Computed values

At the HSE06 + Boltzmann transport with a constant mean free path level, LaRh3B2 (lanthanum rhodium boride) [P6/mmm] (r2SCAN-relaxed structure) (remark: the same calculation in r2SCAN missed its lab check; so anisotropic that a polycrystal's value can lie far from the mean) shows an ordinary low-field Hall coefficient R_H for B ∥ a at 295 K (negative for electrons) of 2.80 ×10⁻¹⁰ m³/C, an ordinary Hall coefficient R_0 in the low-field limit (T = 295 K, H ∥ c, negative for electrons) of 8.01 ×10⁻¹⁰ m³/C and an orientation-averaged normal Hall coefficient at 295 K (low field, negative for n-type conduction) of 4.54 ×10⁻¹⁰ m³/C.

At the HSE06 + Boltzmann transport with a constant relaxation time level, MoNiP2 (molybdenum nickel phosphide) [P63/mmc] (r2SCAN-relaxed structure) (remark: the same calculation in r2SCAN missed its lab check on Hall coefficients for a constant mean free path; the mean Hall coefficient's sign depends on the scattering that is assumed) shows an ordinary low-field Hall coefficient R_H for B ∥ a at 295 K (negative for electrons) of 7.60 ×10⁻¹⁰ m³/C, an ordinary Hall coefficient R_0 in the low-field limit (T = 295 K, H ∥ c, negative for electrons) of -10.6 ×10⁻¹⁰ m³/C and an orientation-averaged normal Hall coefficient at 295 K (low field, negative for n-type conduction) of 1.53 ×10⁻¹⁰ m³/C.